| Formula | Symmetry | System | Method | Remark | Result |
|---|---|---|---|---|---|
| cubic perovskite cesium calcium bromide | Pm-3m, no. 221 | hole transport | r2SCAN+SOC | - | maximum S²σ/τ at 300 K 18 ×10¹⁰ W/(m K² s); maximum S²σ/τ at 600 K 38 ×10¹⁰ W/(m K² s); maximum S²σ/τ at 900 K 49 ×10¹⁰ W/(m K² s) |
| Ba2PO3N | Pnma, no. 62 | CB electrons | r2SCAN+SOC | - | maximum S²σ/τ at 300 K 9.5 ×10¹⁰ W/(m K² s); maximum S²σ/τ at 600 K 23 ×10¹⁰ W/(m K² s); maximum S²σ/τ at 900 K 35 ×10¹⁰ W/(m K² s) |
| ordered GeTe0.25Se0.75 | Pmn21, no. 31 | CB electrons | HSE06+SOC | - | maximum PF/τ at 300 K with a Seebeck coefficient of at least 100 μV/K in magnitude 7.7 ×10¹⁰ W/(m K² s); maximum PF/τ at 600 K with a Seebeck coefficient of at least 100 μV/K in magnitude 41 ×10¹⁰ W/(m K² s) |
| Ge3Sb2O9 | P63/m, no. 176 | hole transport | HSE06+SOC | - | maximum S²σ/τ at 300 K 5.2 ×10¹⁰ W/(m K² s); maximum S²σ/τ at 600 K 15 ×10¹⁰ W/(m K² s); maximum S²σ/τ at 900 K 21 ×10¹⁰ W/(m K² s) |
| TeSO5 | P-1, no. 2 | CB electrons | HSE06+SOC | The electrons are so heavy that they may hop rather than move in bands, which the calculation assumes | maximum S²σ/τ at 300 K 4.1 ×10¹⁰ W/(m K² s); maximum S²σ/τ at 600 K 3.8 ×10¹⁰ W/(m K² s); maximum S²σ/τ at 900 K 3.4 ×10¹⁰ W/(m K² s) |
| vanadium ruthenium arsenide (VRuAs) | F-43m, no. 216 | hole transport | HSE06+SOC | - | maximum S²σ/τ at 300 K 27 ×10¹⁰ W/(m K² s); maximum S²σ/τ at 600 K 72 ×10¹⁰ W/(m K² s); maximum S²σ/τ at 900 K 120 ×10¹⁰ W/(m K² s) |
| Cu2HgGeTe2S2 | Fmm2, no. 42 | hole transport | r2SCAN+SOC | The undoped crystal's own electrons and holes change the coefficient by 10 μV/K or more up to 10²⁰ per cm³ at 300 K, up to 10²⁰ at 600 K and up to 10²¹ at 900 K, and the second set's often at heavier doping and lower temperature too. Those values, of which some even have their sign reversed, hang on the overlap, and on giving electrons and holes the same relaxation time. r2SCAN can close a real gap. HSE06 gives these bands a gap of 0.40 eV | maximum S²σ/τ at 300 K 18 ×10¹⁰ W/(m K² s); maximum S²σ/τ at 600 K 41 ×10¹⁰ W/(m K² s); maximum S²σ/τ at 900 K 56 ×10¹⁰ W/(m K² s) |
| As2S3 | C2/m | holes | HSE06+SOC | - | maximum S²σ/τ at 300 K 20 ×10¹⁰ W/(m K² s); maximum S²σ/τ at 600 K 36 ×10¹⁰ W/(m K² s); maximum S²σ/τ at 900 K 46 ×10¹⁰ W/(m K² s) |
| Ba2ZnMoO6 | Fm-3m | electrons | HSE06+SOC | - | maximum S²σ/τ at 300 K 16 ×10¹⁰ W/(m K² s); maximum S²σ/τ at 600 K 37 ×10¹⁰ W/(m K² s); maximum S²σ/τ at 900 K 46 ×10¹⁰ W/(m K² s) |
| Ag2GeTe3 | Cc, no. 9 | CB electrons | r2SCAN+SOC | The undoped crystal's own electrons and holes change the coefficient by 10 μV/K or more up to 10¹⁸ per cm³ at 300 K, up to 10¹⁹ at 600 K and up to 10²⁰ at 900 K, and the second set's often at heavier doping and lower temperature too. Those values hang on the gap, and on giving electrons and holes the same relaxation time. r2SCAN usually makes a gap too narrow. HSE06 gives these bands a gap of 0.27 eV | maximum S²σ/τ at 300 K 7.4 ×10¹⁰ W/(m K² s); maximum S²σ/τ at 600 K 19 ×10¹⁰ W/(m K² s); maximum S²σ/τ at 900 K 25 ×10¹⁰ W/(m K² s) |
| Sn2P2S6 | P21/c | electrons | r2SCAN+SOC | - | maximum S²σ/τ at 300 K 7.6 ×10¹⁰ W/(m K² s); maximum S²σ/τ at 600 K 18 ×10¹⁰ W/(m K² s); maximum S²σ/τ at 900 K 28 ×10¹⁰ W/(m K² s) |
| layered perovskite NaLaTiO4 | - | hole transport | HSE06+SOC | The holes are so heavy that they may hop rather than move in bands, which the calculation assumes | maximum S²σ/τ at 300 K 17 ×10¹⁰ W/(m K² s); maximum S²σ/τ at 600 K 31 ×10¹⁰ W/(m K² s); maximum S²σ/τ at 900 K 43 ×10¹⁰ W/(m K² s) |
| strontium antimonide (SrSb2) | P21/m, no. 11 | hole transport | HSE06+SOC | - | maximum S²σ/τ at 300 K 5.7 ×10¹⁰ W/(m K² s); maximum S²σ/τ at 600 K 17 ×10¹⁰ W/(m K² s); maximum S²σ/τ at 900 K 27 ×10¹⁰ W/(m K² s) |
| InGeSe3 | P-31m, no. 162 | CB electrons | r2SCAN+SOC | - | maximum PF/τ at 600 K with a Seebeck coefficient of at least 100 μV/K in magnitude 4.2 ×10¹⁰ W/(m K² s); maximum PF/τ at 900 K with a Seebeck coefficient of at least 100 μV/K in magnitude 8.5 ×10¹⁰ W/(m K² s) |
| PdSnSe4 | C2/m | holes | r2SCAN+SOC | The undoped crystal's own electrons and holes change the coefficient by 10 μV/K or more up to 10¹⁹ per cm³ at 300 K, up to 10¹⁹ at 600 K and up to 10²⁰ at 900 K, and the second set's often at heavier doping and lower temperature too. Those values, of which some even have their sign reversed, hang on the gap, and on giving electrons and holes the same relaxation time. r2SCAN usually makes a gap too narrow. HSE06 gives these bands a gap of 0.32 eV | maximum PF/τ at 600 K with a Seebeck coefficient of at least 100 μV/K in magnitude 7.2 ×10¹⁰ W/(m K² s); maximum PF/τ at 900 K with a Seebeck coefficient of at least 100 μV/K in magnitude 12 ×10¹⁰ W/(m K² s) |
| BiAsSe3 | R3m, no. 160 | CB electrons | HSE06+SOC | - | maximum PF/τ at 300 K with a Seebeck coefficient of at least 100 μV/K in magnitude 1.9 ×10¹⁰ W/(m K² s); maximum PF/τ at 600 K with a Seebeck coefficient of at least 100 μV/K in magnitude 9.0 ×10¹⁰ W/(m K² s); maximum PF/τ at 900 K with a Seebeck coefficient of at least 100 μV/K in magnitude 27 ×10¹⁰ W/(m K² s) |